Formula	Symmetry	System	Theory	Magnetization M [μB/atom]
Co2TeO3Cl2	P2_1/m, no. 11	two-dimensional (2D) nanosheet, 1 monolayer	r2SCAN+rVV10	0.75